Computed values

an adatom of P on free-standing monolayer 2H-WSe2 | rev-vdW-DF2 (remark: the same atoms are lower as another defect; such values missed their lab check) | transition level above valence band (+1/0) -0.03 eV | transition level below conduction band (+1/0) 1.63 eV | transition level relative to the vacuum level (+1/0) -5.34 eV | transition level above valence band (0/-1) 1.25 eV | transition level below conduction band (0/-1) 0.35 eV | transition level relative to the vacuum level (0/-1) -4.07 eV
2H-MoTe2 (P63/mmc), H on Te's site | HSE06 (remark: this method missed its lab check) | transition level above valence band (+1/0) 0.22 eV | transition level below conduction band (+1/0) 0.98 eV | transition level above valence band (0/-1) 0.71 eV | transition level below conduction band (0/-1) 0.50 eV
indium aluminum arsenide (In₃AlAs₄) (#215), Znᵢ, an ordered alloy | r2SCAN+rVV10 with HSE06 band edges + a hydrogenic model with r2SCAN's band mass (remark: a lower state may be missing; spin-orbit coupling matters here, and is left out) | transition level above valence band (+2/+1) 1.01 eV | transition level below conduction band (+2/+1) 0.02 eV | transition level above valence band (+1/0) 1.03 eV | transition level below conduction band (+1/0) 0.00 eV
2H-tungsten disulphide, Sn_S | G0W0 from r2SCAN + r2SCAN+rVV10 relaxation energies (remark: not converged with the cell's size; not checked against measurements) | transition level above valence band (-1/-2) 1.20 eV
HfSiO4 (I41/amd), Sb on Si's site | DD-RSH-CAM (remark: a charge may not be stable; this method missed its lab check) | transition level above valence band (+1/0) 5.14 eV | transition level below conduction band (+1/0) 3.72 eV | transition level above valence band (0/-1) 5.17 eV | transition level below conduction band (0/-1) 3.69 eV
Ti on an outer site of S in free-standing monolayer TiS3 | HSE06 (remark: such values missed their lab check) | transition level above valence band (+2/+1) -0.01 eV | transition level below conduction band (+2/+1) 1.10 eV | transition level relative to the vacuum level (+2/+1) -5.78 eV | transition level above valence band (+1/0) 0.60 eV | transition level below conduction band (+1/0) 0.49 eV | transition level relative to the vacuum level (+1/0) -5.16 eV
diamond cubic Si (Fd-3m), Mg on Si's site, in its lowest form at each charge | HSE06 | transition level above valence band (0/-1) 0.47 eV | pressure coefficient of the transition level's height above the valence band (0/-1) -3 meV/GPa | pressure coefficient of the transition level's depth below the conduction band (0/-1) -14 meV/GPa
K adatom on a freestanding 1T-phase PtS₂ monolayer | r2SCAN+rVV10 (remark: such values missed their lab check) | transition level above valence band (+1/0) 1.62 eV | transition level below conduction band (+1/0) 0.44 eV | transition level relative to the vacuum level (+1/0) -5.06 eV | transition level above valence band (0/-1) 2.43 eV | transition level below conduction band (0/-1) -0.36 eV | transition level relative to the vacuum level (0/-1) -4.25 eV